Simulation summary

Cd₃₁ReO₁₆Te₁₆ [#5] was studied in r2SCAN, where its magnetic moment equals 0.00 Bohr magnetons per atom.